Calculated properties

| Crystal | Symmetry | System | experiment | Functional | Remark | Result |
|---|---|---|---|---|---|---|
| BLaNPt | P4/nmm, #129 | (100) surface plane, 7.6 Å thick film | bulk BLaNPt (P4/nmm): band gap = 0 eV (a metal, no gap) | r2SCAN meta-GGA | - | theoretical E_gap 0.00 eV |
| YZrZn | Cmcm | Hf substituting for Zr, 1 in 12 | - | HSE06 hybrid DFT | - | D(E) averaged from about 0.4 eV below to about 0.4 eV above EF 0.637 states/eV per atom |
| CoNiRu2 | R-3m, #166 | (11-20) surface plane, 3.9 Å thick film | - | r2SCAN meta-GGA | doubtful | E_vac − EF 4.24 eV |
| CN4Ti8 | P-4m2, #115 | - | - | vdW-DF-C09 | - | D(E) averaged from about 0.4 eV below to about 0.4 eV above EF 0.534 states/eV per atom |
| BaFeO8S2 | P-3, #147 | neutral native Fe interstitial, supercell of 36 atoms | - | vdW-DF-cx | - | net spin magnetic moment per cell 16 μB; maximum atom-resolved spin moment 3.584 μB |
| Ge2Sb4SeTe7 | Pm, #6 | neutral antisite Se on the Sb sublattice (site 1 of 4), supercell of 28 atoms | - | HSE06 hybrid DFT | - | theoretical largest Eg near the Fermi energy 0.351 eV; theoretical ε(lowest unoccupied) − ε(highest occupied) 0.000 eV |
| HgGaTeI | - | Ge substituting for Ga in a sheet, 1 in 9 | - | HISS | - | theoretical largest Eg near the Fermi energy 1.236 eV; maximum atom-resolved spin moment 0.138 μB |
| InRh3 | I4/mmm, #139 | (100) surface plane, 7.9 Å thick film | - | rev-vdW-DF2 | - | E_vac − EF 5.05 eV |
| ordered Mg0.5Zn0.5Te | Pna21, #33 | (100) surface plane, 11.4 Å thick film | - | HSE06 hybrid DFT | - | E_surf 0.28 J/m2 |
| SSe2TeZr2 | Cm, #8 | - | - | TM | doubtful: it includes the strain energy of another functional's geometry | heat of formation -1.34 eV/atom |
| Ir2LaSbSn | P4/nmm, #129 | - | - | r2SCAN meta-GGA | - | V/N 21.7 A^3/atom |
| Br4CdNa2 | Cmmm, #65 | - | - | r2SCAN meta-GGA | - | V/N 29.3 A^3/atom |